Calculated properties

At the r2SCAN+rVV10 level, the reaction Si-H* + SiMe3(NHSiMe3) → Si-NHSiMe3* + SiHMe3 (ligand's swap with surface hydrogen) on H-terminated Si(100)-(2×1) with one H per dimer atom (cell area 1.18 nm²) shows an equilibrium length of the product's newly created Si-N bond of 1.73 Å.